| Formula | Case | Theory | Remark | Result |
|---|---|---|---|---|
| wurtzite AlN with Mg on 16.7% of the cation sites and Si on 16.7% of the cation sites | (0001) film at 0% biaxial strain, one quasi-random Al32Mg8Si8N48 cell, lowest unconstrained path found for polarization reversal in 48 formula units | DFT (PBEsol) | not checked against measurements | barrier height for polarization switching 84.8 meV per formula unit |
| CH3CH(CH3)OH* decomposition to CH3CH(CH2)OH* and H* on the (111) face of rhodium carrying 1.9 acetylacetonate groups per square nanometer | 1.57 nm² cell, acac: acetylacetonate | rev-vdW-DF2 | this method missed its lab check on clean surfaces' barriers; any barrier to entering the layer is left out | apparent activation barrier, referenced to the gas-phase reactant -0.29 eV |